Simulation summary

We ran r²SCAN on TiRh5Ga4 in P4/mmm and found that its formation energy is -0.8 eV/atom.

We ran r²SCAN on the (101) surface plane of Mg₄NiCu intermetallic in P4/mcc (film 4.0 angstroms in thickness) (remark: doubtful) and found that its density of states within about 0.2 eV of the Fermi level is 0.504 states/eV per atom.